Simulation summary

* Bi5Cu4S10 (C2/m), r2SCAN structure, axes b < c < a: DFT-PBEsol ⟨v<sub>F</sub>⟩ 2.39 ×10⁵ m/s
* ZrMoGe (Pnma), r2SCAN structure, axes b < a < c: LAK ⟨v<sub>F</sub>⟩ 4.34 ×10⁵ m/s
* orthorhombic YRuB<sub>2</sub> (yttrium ruthenium boride) (Pnma, no. 62), r2SCAN structure, axes b < a < c: LAK ⟨v<sub>F</sub>⟩ 2.12 ×10⁵ m/s
* Heusler AlHfCu<sub>2</sub> (Fm-3m, no. 225), r2SCAN structure: DFT-r2SCAN ⟨v<sub>F</sub>⟩ 8.19 ×10⁵ m/s
* BaRhGe3 (I4mm), r2SCAN structure: DFT-PBEsol ⟨v<sub>F</sub>⟩ 6.16 ×10⁵ m/s
* CsCl-type RuSi, r2SCAN structure: DFT-PBEsol ⟨v<sub>F</sub>⟩ 11.4 ×10⁵ m/s
* cubic perovskite NiCaH<sub>3</sub>, r2SCAN structure: DFT-r2SCAN ⟨v<sub>F</sub>⟩ 7.44 ×10⁵ m/s
* SrAu2Ga2 (P4/nmm), r2SCAN structure: DFT-PBEsol ⟨v<sub>F</sub>⟩ 7.23 ×10⁵ m/s